LDA gives the AgAuNi$_{2}$ (010) surface in C2/m (6.9 Å thick film) a workfunction of 4.83 eV.

PBEsol predicts that D022 VNi3 in I4/mmm has a heat of formation of -0.27 eV atom⁻¹.

PBE0@PBE predicts that a sheet of BiSbI6 in P312 (2 layers) has a calculated bandgap of 3.38 eV.

MEAM (force field) gives gamma′-AlNi$_{3}$ in Pm$\bar{3}$m a volume of 11.4 Å^3/atom.

PBEsol gives the CoYO$_{3}$ (11$\bar{2}$0) surface in R$\bar{3}$c (5.3 Å thick film) a surface energy σ of 1.24 J m-2.

PBE gives the SnCu$_{2}$Au (100) surface in Ama2 (6.7 Å thick film) a density of states N(E) averaged over approximately E$_{F}$ ± 0.2 eV of 0.461 states/eV per atom.

r2SCAN predicts that the (110) surface of HfZrO4 in I41/a (3.6 Å film) has a calculated bandgap of 4.20 eV.

LDA gives a neutral vacancy on the Ga sublattice (V$_{\mathrm{Ga}}$) in GaZnPS in R3m (simulation box of 28 atoms) (remark: doubtful: the moment doesn't fit the electron count, so bands are partly filled on this k-mesh) a total spin moment per cell of 0.710 μB and a largest single-site spin moment (m$_{max}$) of 0.069 μB.

PBEsol gives CrCuOS in Pm a calculated max. energy gap near E$_{F}$ of 0.514 eV and a calculated energy gap between occupied and unoccupied states of 0.514 eV.

PBE gives a neutral vacancy on the N sublattice (V$_{\mathrm{N}}$) (next to 6 Ti) in Ti$_{2}$ZrN$_{3}$ in P$\bar{3}$m1 (simulation box of 24 atoms) a density of states N(E) averaged over approximately E$_{F}$ ± 0.4 eV of 0.438 states/eV per atom.

PBEsol predicts that a thin (110)-oriented layer of InP (about 8 Å thick, with nitrogen in place of the outermost phosphorus) has an EA of 4.66 eV.

MACE-MPA-0 (machine-learned potential) gives the cubic SnCs$_{2}$Br$_{6}$ (111) surface (18.7 Å thick film) a surface energy σ of 0.05 J m-2.